Calculations on F in place of one Ni atom 5.0 Å below the Ni/Si-terminated NiSi(010) surface (axes b < a < c, F relaxes off the site) with RPBE on rescaled rev-vdW-DF2 geometries (remark: the same calculation in rev-vdW-DF2 missed its lab check on pure metals) yield a substitution energy (F taken from gaseous HF minus ½ H2, Ni returned to ferromagnetic solid Ni) of 3.63 eV. Calculations on substitutional P at the Ir site 0.8 Å below the Si-terminated IrSi(011) surface (phosphorus atom shifts off its nominal site on relaxing, crystal axes b < a < c) with BEEF-vdW on rescaled rev-vdW-DF2 geometries (remark: the same calculation in rev-vdW-DF2 missed its lab check on pure metals; metastable, as the impurity lies lower away from the site) yield a substitution energy (P taken from gaseous PH3 minus 3/2 H2, Ir returned to solid Ir) of 1.09 eV. With r²SCAN+rVV10 on rescaled rev-vdW-DF2 geometries, we obtain for substitutional Sb at the Ru site 1.3 Å below the Al-terminated RuAl(100) surface (remark: the same calculation in rev-vdW-DF2 missed its lab check on pure metals; metastable, as the impurity lies over 1 eV lower away from the site) a substitution energy (Sb taken from gaseous SbH3 minus 3/2 H2, Ru returned to solid Ru) of 1.59 eV and a segregation energy (from the like site 4.3 Å deep, negative if this site is favored) of 1.44 eV. Calculations on substitutional Ta at the Ti site 4.0 Å below the Al-terminated Al3Ti(110) surface with rev-vdW-DF2 (remark: this method missed its lab check on pure metals) yield a substitution energy (Ta taken from solid Ta, Ti returned to solid Ti) of 0.27 eV. Calculations on substitutional Ta at the Ti site 4.7 Å below the Si-terminated C54-TiSi2(111) surface (cell edges a₀ < b₀ < c₀) with r²SCAN+rVV10 on rescaled rev-vdW-DF2 geometries (remark: the same calculation in rev-vdW-DF2 missed its lab check on pure metals; the clean surface is partly reconstructed) yield a substitution energy (Ta taken from solid Ta, Ti returned to solid Ti) of 0.26 eV. Calculations on F in place of one Si atom 0.6 Å below the Si-terminated hexagonal MoSi2(10-11) surface (F moves off-site on relaxation) with RPBE on rescaled rev-vdW-DF2 geometries (remark: the same calculation in rev-vdW-DF2 missed its lab check on pure metals; metastable, as a structure with a displaced host atom lies over 1 eV lower) yield a substitution energy (F taken from gaseous HF minus ½ H2, Si returned to solid Si) of 0.61 eV and a segregation energy (from the like site 4.5 Å deep, negative if this site is favored) of -3.04 eV. Calculations on F-substituted Cu(111) (one host atom replaced in the top layer) (F moves off-site on relaxation) with r²SCAN+rVV10 on rescaled rev-vdW-DF2 geometries (remark: the same calculation in rev-vdW-DF2 missed its lab check on pure metals) yield a substitution energy (F taken from gaseous HF minus ½ H2, Cu returned to solid Cu) of 0.21 eV and a segregation energy (from the like site 4.1 Å deep, negative if this site is favored) of -1.64 eV. With RPBE on rescaled rev-vdW-DF2 geometries, we obtain for Ga in place of one Ru atom 3.9 Å below the stepped Ru(10-15) surface (remark: the same calculation in rev-vdW-DF2 missed its lab check on pure metals) a substitution energy (Ga taken from gaseous GaH3 minus 3/2 H2, Ru returned to solid Ru) of -1.27 eV.